[Boltzmann equation in the hybrid HSE06, with In's mass set to 45] thortveitite-type indium disilicate, temperature: 300, grain: 20, mass of: In, mass: 45.0: mean lattice thermal conductivity at 300 K by the Boltzmann equation in HSE06, with one element's mass changed = 10.82 W/(m K), lattice thermal conductivity in its best direction at 300 K by the Boltzmann equation in HSE06, with one element's mass changed = 12.55 W/(m K), lattice thermal conductivity in its worst direction at 300 K by the Boltzmann equation in HSE06, with one element's mass changed = 9.68 W/(m K), ratio of the best direction's lattice thermal conductivity to the worst's at 300 K by the Boltzmann equation in HSE06, with one element's mass changed = 1.30, mean lattice thermal conductivity with one isotope of each element at 300 K by the Boltzmann equation in HSE06, with one element's mass changed = 10.84 W/(m K), mean width of the phonons, as a share of their frequency, at 300 K by the Boltzmann equation in HSE06, with one element's mass changed = 1.77 %
[r²SCAN] hexagonal SmAuSn (P6₃mc, #186) (remark: 4f moments left out): net moment = 0.0 μB/atom
[r²SCAN] V2C (P-3m1): resistivity at 300 K of a square wire 8 nm wide in r2SCAN, with any correction for spin-orbit coupling = 47.6 μΩ cm, Drude lifetime of the electrons at 300 K in r2SCAN, with any correction for spin-orbit coupling = 26.9 fs, phonon-limited resistivity at 77 K by Ziman's formula = 1.88 μΩ cm, plasma energy in r2SCAN, with any correction for spin-orbit coupling = 2.75 eV, rise of the phonon-limited resistivity with temperature at 300 K in r2SCAN, with any correction for spin-orbit coupling = 0.439 % per K, ratio of the highest to the lowest resistivity by direction in r2SCAN, with any correction for spin-orbit coupling = 1.21
[r²SCAN] rhombohedral V₆Fe₇ (R-3m, #166): volume = 12 Å³/atom
[r2SCAN+rVV10] MgSc2O4 (Fd-3m): shear modulus = 80 GPa, Young's modulus = 207 GPa
[PBEsol, with HSE06's band energies] rhombohedral Cs₃Au₃P₂ (R-3m, #166): acoustic phonons' share of the holes' resistance, to the nearest 5% = 5 %, momentum relaxation time of holes = 4 fs, hole mobility along c, where the crystal is tetragonal, trigonal or hexagonal = 9 cm²/(V s), hole mobility from full matrix elements, along the best axis = 9 cm²/(V s), size of the Seebeck coefficient with 10¹⁸ holes per cm³, by that model = 550 μV/K, holes' density-of-states mass on HSE06's bands = 2.07 mₑ
[r²SCAN] orthorhombic ScMoSi (Pnma, #62): resistivity at 300 K of a square wire 8 nm wide in r2SCAN, with any correction for spin-orbit coupling = 35.1 μΩ cm, Drude lifetime of the electrons at 300 K in r2SCAN, with any correction for spin-orbit coupling = 18.1 fs, phonon-limited resistivity at 77 K by Ziman's formula in r2SCAN, with any correction for spin-orbit coupling = 2.96 μΩ cm, plasma energy in r2SCAN, with any correction for spin-orbit coupling = 2.95 eV, rise of the phonon-limited resistivity with temperature at 300 K in r2SCAN, with any correction for spin-orbit coupling = 0.396 % per K, ratio of the highest to the lowest resistivity by direction = 2.29
[r2SCAN+rVV10, for the best-conducting or the mean polarisation] MgAs2 (C2/m): energy of the lowest plasmon for the best-conducting or the mean polarisation = 17.27 eV
[r²SCAN] trigonal Au₂Cd₃In (P3m1, #156): net moment = 0.0 μB/atom
[r²SCAN] (011) monoclinic TiW₃P₄ surface (Pm, #6): surface energy = 1.7 J/m2
[derived from AMSET without the carriers' screening of phonons (r2SCAN's bands fitted to HSE06's, with spin-orbit coupling), and from the phonons' Boltzmann equation (r2SCAN+rVV10)] RbCaAs (P4/nmm): peak figure of merit with holes at 900 K for the lattice scaled from 300 K = 0.262
[r2SCAN+rVV10] orthorhombic Cu₂ZnSiTe₂Se₂ (Fmm2, #42): energy of formation = -0.3 eV/atom
[HSE] rhombohedral ScGa(BO₃)₂ (R-3, #148): lattice thermal conductivity along a at 300 K by the Boltzmann equation in HSE06 = 14.53 W/(m K), lattice thermal conductivity along b at 300 K by the Boltzmann equation in HSE06 = 14.53 W/(m K), lattice thermal conductivity along c at 300 K by the Boltzmann equation in HSE06 = 12.27 W/(m K), free path beyond which half of the heat is carried at 300 K by the Boltzmann equation in HSE06 = 37.8 nm, mean lattice thermal conductivity with one isotope of each element at 300 K by the Boltzmann equation in HSE06 = 13.99 W/(m K), share of the heat-carrying phonons' scattering that is by four-phonon collisions at 300 K by the Boltzmann equation in HSE06 = 3.0 %
[HSE] tetragonal CuAl₂AsSe₂ (I-4m2, #119): highest vibration at Γ, without the longitudinal shift, in HSE06 = 410 cm⁻¹, strength of the strongest infrared line in HSE06 = 710 km/mol per formula unit, strength per volume of all the infrared lines in HSE06 = 12.26 km/mol per Å³, share of the strongest infrared line in the strength of all, in HSE06 = 43 %, frequency of the strongest infrared line in HSE06 = 353 cm⁻¹
[r²SCAN] orthorhombic PrRu₂SiC (Cmcm, #63): energy of formation = -0.6 eV/atom
[a fit to the RPA's screening (on r2SCAN's bands)] triclinic sodium orthosilicate (Na₄SiO₄) (P-1, #2): inverse range of the screening = 1.32 Å⁻¹